Calculated properties

Compound, Case, Functional, Remark, Result
β-Si3N4(10-10) with 4.5 NH2 and 4.5 NH per nm², "reaction N-H* + Hf(NMe2)4 → N-Hf(NMe2)3* + HNMe2 (first ligand exchange), 1.32 nm² cell", RPBE//r²SCAN+rVV10, not checked against measurements, "energy of adsorption before reaction, with negative values for bound states 1.06 eV; reaction energy ΔE, separated reactants → separated products 0.56 eV; energy of the separated products relative to the separated reactants, at the best site found 0.40 eV; reaction energy excluding product desorption (separated reactants to adsorbed products) 0.67 eV; E_des of the gaseous product -0.11 eV"
the gas-phase dissociative electron attachment e⁻ + HfCl3(NHtBu) → HfCl3 + NHtBu⁻, -, r²SCAN-D4//ωB97X-D3(BJ), not checked against measurements, minimum energy thermochemically required for the reaction at 0 K 3.73 eV